{"compound": "Al2Sc2GaN5", "space_group": "No. 12", "method": "DFT (r2SCAN)", "mean atomic volume [A^3/atom]": 9.8}
{"compound": "CoIrSrO6", "space_group": "No. 149", "method": "DFT (r2SCAN)", "mean atomic volume [A^3/atom]": 13.0}
{"compound": "CaAgGe2", "system": "(010) film, about 8 Å thick (on the ordered crystal's own axes), with Cd for the outermost Ag", "method": "HISS", "remark": "doubtful: the k-mesh, or the interpolation on it, may be too coarse", "vacuum work function [eV]": 4.01}
{"compound": "LiOH", "space_group": "No. 129", "system": "neutral vacancy on the O sublattice (V(O)), supercell size: 24 atoms, reference: pure elements", "method": "MACE-MPA-0 (machine-learned potential)", "remark": "doubtful: it includes the strain energy of another functional's geometry", "energy of formation [eV]": 4.40}
{"compound": "TaMo", "space_group": "C2/m", "system": "(100) surface, 7.9 Å film", "method": "MS0", "remark": "doubtful: it includes the strain energy of another functional's geometry", "surface formation energy [J/m²]": 3.11}
{"compound": "Ga2Fe3", "space_group": "No. 166", "system": "(10-11) surface, 13.5 Å thick film", "method": "DFT (r2SCAN)", "vacuum work function [eV]": 4.31}
{"compound": "ZrCdTlF7", "space_group": "No. 63", "system": "In-for-Cd substitution (In(Cd)), substituted fraction x = 1/4", "method": "DFT-PBEsol", "net spin magnetic moment per cell [μ_B]": 1, "maximum atom-resolved spin moment [μ_B]": 0.296}
{"compound": "Al4GaIn2P7", "space_group": "No. 44", "system": "Tl-for-In substitution (Tl(In)), substituted fraction x = 1/4", "method": "DFT (LDA)", "remark": "doubtful: it includes the strain energy of another functional's geometry", "energy of substitution [eV]": 0.89}
{"compound": "Sr2Pt6BP", "space_group": "R-3m", "system": "neutral P interstitial, 30-atom cell", "method": "DFT (r2SCAN)", "DOS within ~0.4 eV of EF [states/eV per atom]": 0.366}
{"compound": "Co2SrP4", "space_group": "No. 139", "method": "SG4", "calculated energy gap [eV]": 0.00}
{"compound": "AuSrAs", "space_group": "No. 187", "method": "r2SCAN+rVV10", "DOS within ~0.2 eV of EF [states/eV per atom]": 0.205, "average Fermi velocity [10⁵ m/s]": 3.820}
{"compound": "Sn7Au2Ni4", "space_group": "No. 12", "system": "(001) surface, 8.2 Å thick film", "method": "DFT-PBEsol", "surface formation energy [J/m²]": 1.13}